{"formula": "GaSb3O6", "sg": "P21/m", "xc": "r²SCAN+rVV10", "mean atomic volume [Å³/atom]": 16.1}